DFT results

When Pb2CaBaCl8 (Pmmm) is calculated with r2SCAN+rVV10, the energy separation between the two highest valence bands is 0.26 eV.
When PtCa2O4 (Pbca) is calculated with r2SCAN meta-GGA, the energy separation between the two highest valence bands is 0.03 eV.
When LaYCu2O4 (P-3m1) is calculated with r2SCAN meta-GGA, the energy separation between the two highest valence bands is 0.00 eV.
When apatite-type Sr5As3O12Cl is calculated with r2SCAN meta-GGA, the energy separation between the two highest valence bands is 0.00 eV.
We ran r2SCAN+rVV10 on C15H12O7 (P-1) and found that its energy separation between the two highest valence bands is 0.05 eV.
We ran r2SCAN+rVV10 on K2GeSe3 (P-1) and found that its energy separation between the two highest valence bands is 0.00 eV.
We ran r2SCAN meta-GGA on RbNi2S3 (R-3m) and found that its energy separation between the two highest valence bands is 0.00 eV.
We ran r2SCAN meta-GGA on GaRuNbMg (F-43m) and found that its energy separation between the two highest valence bands is 0.00 eV.
We ran r2SCAN+rVV10 on Rb4OI2 (I4/mmm) and found that its energy separation between the two highest valence bands is 0.00 eV.
We ran r2SCAN meta-GGA on Bi2CaBa3O9 (P-3m1) and found that its energy separation between the two highest valence bands is 0.00 eV.
We ran r2SCAN+rVV10 on ZnCdBa2Sb2F2 (P-4m2) and found that its energy separation between the two highest valence bands is 0.00 eV.
When SnSr2Se3 (P-3m1) is calculated with r2SCAN+rVV10, the energy separation between the two highest valence bands is 0.86 eV.
When C10H8BrNO3 (P21) is calculated with r2SCAN+rVV10, the energy separation between the two highest valence bands is 0.10 eV.
We ran r2SCAN meta-GGA on ScHoO2Se (P2_1/m) and found that its energy separation between the two highest valence bands is 0.28 eV.
When Ba3Se2Br2 (C2/m) is calculated with r2SCAN+rVV10, the energy separation between the two highest valence bands is 0.00 eV.
When Al2Fr2Sb2O7 (P-3m1) is calculated with r2SCAN meta-GGA, the energy separation between the two highest valence bands is 0.00 eV.